Calculations on the reaction O-H* + TiCp(NMe2)3 → O-Ti(C5H5)(NMe2)2* + HNMe2 (first ligand exchange) on (0001) surface of α-Al2O3, hydroxylated with 15.3 bridging OH per nm² (1.37 nm² supercell) with RPBE//r2SCAN+rVV10 (remark: not checked against measurements; includes a rearrangement after desorption; other bonds change too) yield a desorption energy of the gaseous product of -1.34 eV.

With r2SCAN+rVV10, we obtain for one Ar atom in amorphous Ga2O3 (at one cell's lowest site, centred 1.49 Å from the nearest atom of the undisturbed glass, closest contact Ar to O 2.67 Å, at rest) (remark: a learned potential made the glass; bonds of the glass change) a Bader charge of Ar of -0.03 e, a largest displacement of an atom of the glass of 1.22 Å, a strain energy of the glass of 0.79 eV and a strain energy that stays once the gas is removed of 0.21 eV.

Calculations on the reaction Ru(dmpd)2* + O* → Ru(CH3C(CH2)CC(CH2)CH3)(dmpd)* + OH* on Ru(10-11) (dmpd: 2,4-dimethylpentadienyl) with harmonic transition-state theory on r2SCAN+rVV10//rev-vdW-DF2 (remark: the same calculation in rev-vdW-DF2 missed its lab check on barriers) yield a log10 of the forward rate constant in s⁻¹ (200 °C, per site at unit coverages) of 5.0, a log10 of the forward rate constant in s⁻¹ (300 °C, per site at unit coverages) of 6.5 and a log10 of the forward rate constant in s⁻¹ (400 °C, per site at unit coverages) of 7.5.

Calculations on a Zn atom (bonded to 4 O; 2.82 Å from the defect) at interstitial H (charge -1; as a hydroxyl; nearest metals Ga at 2.4 Å, Zn at 2.5 Å, Ga at 2.7 Å, Zn at 2.8 Å and Ga at 2.9 Å) in a-GaZnO (Ga:Zn = 2:1) with LAK on r2SCAN geometries (remark: such values missed their lab check; a learned potential made the glass; metals trap two of the electrons; includes a lasting rearrangement of the glass) yield a quadrupole coupling C_Q of ⁶⁷Zn of 33.4 MHz.

With harmonic transition-state theory on r2SCAN+rVV10//rev-vdW-DF2, we obtain for the surface reaction SiH2Cl2* → SiH2Cl* + Cl* over NiSi(111) (Ni/Si termination) at a Me-amd coverage of 1.9 per nm² (1.54 nm² cell, Me-amd: N,N'-dimethylacetamidinate) (remark: the same calculation in rev-vdW-DF2 missed its lab check on clean surfaces' barriers; an adsorbed state may be short-lived; the search may have missed a lower arrangement of the layer; getting through the layer probably has a higher barrier; an earlier saddle may be higher) a log10 of the forward rate constant in s⁻¹ (200 °C) of 13.0, a log10 of the forward rate constant in s⁻¹ (300 °C) of 12.7 and a log10 of the forward rate constant in s⁻¹ (400 °C) of 12.5.

Calculations on an O atom (neighbours Ga at 1.87 Å (which has 4 O), Ga at 1.92 Å (4 O), Ga at 1.93 Å (3 O); 2.7 Å from the defect) at an O vacancy holding one H (charge 0; as H on metal; the missing O was bonded to 1 In and 2 Ga; nearest metals Ga at 1.7 Å, In at 2.2 Å, Ga at 2.9 Å, Ga at 3.2 Å and Ga at 3.6 Å) in amorphous 1:4:1 indium-gallium-zinc oxide with r2SCAN (remark: a learned potential made the glass; it may ionize in a larger cell; this form is never the stable one in HSE06) yield a net s spin on the atom (in its PAW sphere) of 0.016 electrons and a net p spin on the atom (in its PAW sphere) of 0.067 electrons.

With B3LYP-D4/C-PCM with no outer waters, we obtain for the dication [Zr(C9H6NO)(OH)(H2O)4]²⁺ in water (distorted pentagonal bipyramidal, singlet, ligand bound by 1 phenolic O and 1 ring N; ligand, in any protonation state: 8-hydroxyquinolinate) a O-H bond length of the most positive H of 0.972 Å, a zero-point energy of 633.1 kJ/mol and a coordination number of Zr of 7.

Calculations on an ordered monolayer of the thiol C10H5F17S (R-SH → RS* + H*, R = 1H,1H,2H,2H-perfluorodecyl, H* on a surface anion) on uncovered (110) surface of SnO2 with the rutile structure (coverage 3.11 molecules nm⁻², 2 per surface cell) with rev-vdW-DF2 (remark: this kind of calculation missed its lab check; sensitive to the slab's thickness) yield a monolayer thickness (from the uncoated surface's top atom to the molecules', not counting H) of 12.3 Å.

Calculations on SiCl2I2* dissociation to SiClI2* + Cl* over Si-terminated HfSi(210) (lattice constants b < c < a) with harmonic transition-state theory on RPBE//rev-vdW-DF2 (remark: a pose with a barely broken bond is lower; it probably has a faster way to split) yield a log10 of the forward rate constant in s⁻¹ (200 °C) of 11.0, a log10 of the forward rate constant in s⁻¹ (300 °C) of 11.3 and a log10 of the forward rate constant in s⁻¹ (400 °C) of 11.6.

With harmonic transition-state theory on optB88-vdW//rev-vdW-DF2, we obtain for the reaction step from RhCl(CO)2* and AlH2* to Rh(CO)2* and AlH2Cl* on the Rh(111) facet (remark: the same calculation in rev-vdW-DF2 missed its lab check on barriers; a bond is so stretched that an adsorbate may be little more than its pieces; a ligand is bound by another atom than usual; the barrier may be far too high, as the path may not begin at the reactant's lowest pose; only an estimate, as no saddle converged; further bonds break past the saddle) a log10 of the backward rate constant in s⁻¹ (300 °C, per site at unit coverages) of 1.2.

Calculations on the reaction Ge(HCOO)2* + HCOOH(g) → Ge(HCOO)3* + H* (on O) at a top Ge atom (originally bonded to 5 O) on GeO2 (rutile, P4₂/mnm, clean (110) surface) (1.43 nm² surface cell) with RPBE//r2SCAN+rVV10 (remark: not checked against measurements; a state may be metastable; sensitive to the slab's thickness) yield a reaction energy of the ligand's uptake of -0.12 eV.

With r2SCAN on r2SCAN+rVV10 geometries, we obtain for a Si atom (in Cl5Si2; bonded to 3 Cl and Si) of reacted Si2Cl6 (split into Cl5Si2 (on Al) and Cl (on Al)) on pristine aluminum (111) substrate (at a coverage of 0.91/nm²) (remark: other products may be lower) a Bader charge of Si (ground state) of 2.05 e.